HSE06 predicts that orthorhombic BaZn2O3 (barium zinc oxide) (Immm) has a computed direct band gap of 3.69 eV.
r²SCAN predicts that the (01-13) face of trigonal Fe7Co2 intermetallic (P-3m1) has a specific surface energy of 2.6 J/m².
HSE06 predicts that orthorhombic CaGa2O4 (calcium gallium oxide) (Pna21) has a formation energy per atom of -2.3 eV/atom.
r²SCAN gives orthorhombic ScPtSi (scandium platinum silicide) (Pnma) a crystallographic density Dx of 8.95 g/cm^3, a ΔE vs. competing phases of -56 meV/atom, a cohesion energy of 6.06 eV/atom and a D(EF) of 0.36 per eV per atom.
r2SCAN+rVV10 gives hexagonal SrCu2Al3 intermetallic (P6/mmm) a crystallographic density Dx of 4.61 g/cm^3, a ΔE vs. competing phases of 19 meV/atom, a cohesion energy of 3.89 eV/atom and a D(EF) of 0.26 per eV per atom.
r²SCAN predicts that Cu3WO6 (Pa-3) has a G of 58 GPa and a modulus of elasticity in tension of 151 GPa.
r²SCAN predicts that tetragonal NiHf2N2 (nickel hafnium nitride) (I4/mmm) has an equilibrium crystal shape (ECS) elongation of 1, a Wulff shape flatness of 1.19, a Wulff area ratio A_{hkl}/A_total for the dominant form of 53 %, a Wulff-shape surface energy Σγ_hkl A_hkl/ΣA_hkl of 1.782 J/m², a formation energy of a 5 nm nanoparticle of -1.377 eV/atom and a Wadell sphericity of the Wulff polyhedron of 0.85.
r²SCAN gives orthorhombic CaPtSi2 (calcium platinum silicide) (Cmcm) a G of 45 GPa and a modulus of elasticity in tension of 118 GPa.
r²SCAN predicts that the (001) face of monoclinic Ti5VC3 (titanium vanadium carbide) (C2/m) has a specific surface energy of 2.7 J/m².
HSE06 gives PtBrCl (R-3m) a computed direct band gap of 2.76 eV.
r²SCAN gives the (01-12) face of trigonal Sc2In4O9 (scandium indium oxide) (P-3c1) a specific surface energy of 1.3 J/m².
r²SCAN predicts that hexagonal HgCd3 intermetallic (P63/mmc) has a formation energy per atom of 0.0 eV/atom. Experimentally, HgCd3 (phase not stated) has a formation enthalpy of -0.74 kcal/mol.
r2SCAN+rVV10 gives a H interstitial defect in monoclinic Zn2Sn2Sb3P (C2) an excess volume of the cell with one added H atom over the pristine cell of 21.1 Å3 and a change in total magnetization of the cell upon insertion of one H atom of 0.00 μB.
a search for surface states (r2SCAN) gives TmAgS2 (I41md) (remark: a learned potential puts a cut that couldn't be used 0.08 J/m² lower; 4f levels left out) a computed surface electronic gap from a semilocal exchange-correlation functional of 1.26 eV.
r2SCAN+rVV10 gives tetragonal Be2SnGeP4 (I-4) a crystallographic density Dx of 3.73 g/cm^3, a ΔE vs. competing phases of 12 meV/atom and a cohesion energy of 4.00 eV/atom.
r²SCAN predicts that trigonal SrCu2GeSe4 (P3121) has a V/N of 24 Å³ per atom.